According to DFT-r2SCAN, the (001) surface of ScTiNi (Pnma) (11.0 Å film) has a work function of 2.9 eV.